Computed values

tetragonal Mo5Si3 (I4/mcm) by DFT-r2SCAN => E_f -0.4 eV atom⁻¹; vs experimental value: formation enthalpy = -66 kcal/mol (298 K)
tetragonal CuRhZr4 (P4/nbm) by DFT-r2SCAN => atomic volume 19 A^3/atom
BeSO4 (P-43n) by r2SCAN+rVV10 => static relative permittivity 4
tetragonal Sb2Zn (I41/amd) by r2SCAN+rVV10 => calculated density 5.72 g/cm^3, cohesion energy 2.46 eV atom⁻¹, N(EF) 0.069 per eV per atom
orthorhombic F12Mg4Na3Rb (Pmc21) by DFT-r2SCAN => net spin moment 0.0 Bohr magnetons per atom
rhombohedral MgO3Zr (R3c) by DD-r2SCANH with spin-orbit coupling => DD-r²SCANH Eg(min. direct) − Eg(fundamental) 0.00 eV
LiAl3 (P63/mmc) by DFT-r2SCAN => resistivity ρ at 300 K 7 micro-ohm cm
rhombohedral Cu10Ga4Ni3Zn9 (R-3m) by DFT-r2SCAN => calculated energy gap 0.0 eV
trigonal BaCdSe2 (P3m1) by r2SCAN+rVV10 => net spin moment 0.0 Bohr magnetons per atom
monoclinic CsCuF4 (C2/c) by the Bethe-Salpeter equation (on r2SCAN's bands) => lowest singlet exciton binding energy from the Bethe–Salpeter equation 1.060 eV, E(first bright exciton) − E(S1) 376 meV, energy difference ΔE between the first non-dark singlet state and the lowest singlet state 376 meV, total oscillator strength f_tot of the first bright exciton 1.98 per nm³, first bright exciton's oscillator strength in its most strongly absorbed polarisation 5.9 per nm³, ΔEST 724.7 meV
β′-MoO3 by r2SCAN, of the electrons alone, at long wavelengths => birefringence 0.204, index of refraction 2.367; vs experimental value: MoO3 (Pnma): refractive index = 2.3
orthorhombic Br3Li2Na (Cmc21) by a fit to the RPA's screening (on r2SCAN's bands) => range-separation parameter 1.13 Å⁻¹
monoclinic BaN2RaZn (C2/m) by r2SCAN+rVV10 => E_f -0.4 eV atom⁻¹
monoclinic CsNbO6U (P21/c) by DFT-r2SCAN => G 17 GPa, elastic modulus 44 GPa
orthorhombic ClGaTe (Pnnm) by a calculation of effective masses (r2SCAN on HSE06+D3's structure, without spin-orbit coupling) => ⟨mh*⟩ 0.46 m_0, electron density-of-states effective mass 1.41 m_0, smallest principal value of the conduction-band effective mass tensor 0.20 m_0, maximum directional electron effective mass 3.59 m_0, interband spacing to the next-higher band at the electron band edge 0.17 eV, DOS effective mass md* for holes 0.68 m_0
monoclinic F16Pb2Sn4Zr (C2/c) by r2SCAN+rVV10 => net spin moment 0.0 Bohr magnetons per atom
CaRu2Al2B (P4/mmm) by DFT-r2SCAN => atomic volume 16 A^3/atom
triclinic As9Cu2In3Si6 (P1), temperature: 300 by self-consistent phonons (a learned potential corrected by r2SCAN, on DFT's structure as the potential relaxed it when warm) => lowest static mode wavenumber in the superlattice at 300 K from SCPH using an r2SCAN-corrected machine-learned force field 37 cm⁻¹, lowest static phonon frequency among unit-cell-doubling modes at 300 K from SCPH using an r²SCAN-corrected interatomic potential 38 cm⁻¹, static frequency of the lowest-lying zone-centre optic mode at 300 K by SCPH with an interatomic potential corrected to the r2SCAN level 56 cm⁻¹, static frequency of the softest zone-centre optic mode, when that mode is polar, from SCPH at 300 K using an r²SCAN-corrected interatomic potential 56 cm⁻¹, SCPH anharmonicity parameter σ at T = 300 K with an interatomic potential corrected to the r2SCAN level 0.19, SCPH atomic volume at 300 K using an r2SCAN-corrected potential 22.78 A^3/atom
tetragonal Mg2Pd (I4/mmm) by r2SCAN, for the best-conducting or the mean polarisation => lowest plasmon energy (best-conducting or mean polarization) 10.71 eV
LaBi2O4I (P4/mmm), temperature: 300 by Boltzmann equation in PET-MAD, on a structure that the potential relaxed and DFT didn't => direction-averaged lattice thermal conductivity at 300 K from the phonon BTE with a machine-learning interatomic potential 5.59 W/(m·K), lattice contribution to the thermal conductivity at 300 K, maximum over all directions (Boltzmann transport, machine-learnt potential) 8.08 W/(m·K), lattice thermal conductivity along the least conductive direction at 300 K (BTE, machine-learned potential) 0.59 W/(m·K), ratio of κL along the most conductive direction to that along the least conductive at 300 K (Boltzmann transport, ML interatomic potential) 13.72, average isotopically pure lattice thermal conductivity at 300 K (BTE, machine-learning potential) 5.59 W/(m·K), mean ratio of phonon linewidth to phonon frequency at 300 K from the Boltzmann equation with MLIP force constants 3.4 %
tetragonal Ca5Cu2H14 (I4/mmm) by DFT-PBEsol => calculated density 2.83 g/cm^3, N(EF) 0.09 per eV per atom
tetragonal Tc2V3 (P4/mmm) by time-dependent LDA => main EELS peak energy (TDDFT) 25.4 eV
orthorhombic AgBaCu3Se3 (Cmcm), element: Cu by DFT-PBEsol => minimum phonon frequency over Γ-point optical modes and cell-doubling zone-boundary modes (PBEsol) 15 cm⁻¹
orthorhombic AlPtSr (Pnma) by DFT-r2SCAN => E_f -0.9 eV atom⁻¹
Ca3Be3W2O12 (Ia-3d) by DFT-r2SCAN => atomic volume 10 A^3/atom
monoclinic AuBrH3N (P21/m) by r2SCAN, of the electrons alone => birefringence 0.101, index of refraction 1.956
cubic AlLi3 (Fm-3m) by DFT-r2SCAN => atomic volume 17 A^3/atom
rhombohedral Al5Mo (R32) by DFT-PBEsol => resistivity ρ at 300 K 20 micro-ohm cm
LiC (Cmcm) by DFT-r2SCAN => net spin moment 0.0 Bohr magnetons per atom
Na2Pt (I4/mcm) by DFT-r2SCAN => atomic volume 23 A^3/atom
orthorhombic BrIn (Cmcm) by optB86b-vdW => calculated density 5.10 g/cm^3, E_compound − E_competing phases -41 meV/atom; vs experimental value: density = 4.96 g/cm³ (orthorhombic)
CdBrF (Pnma) by the Bethe-Salpeter equation (on r2SCAN's bands) => lowest singlet exciton binding energy from the Bethe–Salpeter equation 0.384 eV, E(first bright exciton) − E(S1) 0.000 meV